Simulation summary

With r2SCAN+D3(BJ), we obtain for Ta5S8 [C2/m] (ε_biax = +2.4% in the (100) plane, all other strains zero) an average DOS within approximately ±0.4 eV of the Fermi level of 0.361 states/eV per atom, an elastic strain energy of 17.07 meV per atom and a mean in-plane stress (negative in compression) of 6.166 GPa. Calculations on Zr3TiO8 [P-43m] with r²SCAN yield a calculated E_gap of 3.9 eV. With PBEsol+SOC, we obtain for Cr3Co [Pm-3n] a calculated E_gap of 0.0 eV. Calculations on LaPd3B [Pm-3m] with PBEsol yield an E_f of -0.5 eV per atom. Calculations on Hf3Pb [Cmcm] with SevenNet-0 (machine-learned potential) (remark: doubtful) yield an average volume per atom of 23 A^3/atom. With HISS, we obtain for CaZnSi [P-6m2] an average volume per atom of 22 A^3/atom. With OFR2, we obtain for ZnInGaSnN4 [Amm2] (ordered Cm structure with 50% unlike-atom pairs) (remark: doubtful: it includes the strain energy of another functional's geometry) an energy relative to the ordered Pm structure of 17.22 meV per atom. Calculations on C9H9ClO3 [P2_1] (under an applied pressure of 1 GPa) with r2SCAN+D3(BJ) yield a ΔV/V of -6.794 %.